First-principles data

| formula | space group | method | volume from auxiliary-field quantum Monte Carlo [Å³/atom] | volume correction ΔV/V from AFQMC [%] | bulk modulus K calculated with AFQMC [GPa] |
|---|---|---|---|---|---|
| NaSnP | P6₃mc | AFQMC on the volume (with the RPA's size correction) | 25.19 | 0.2 | 33 |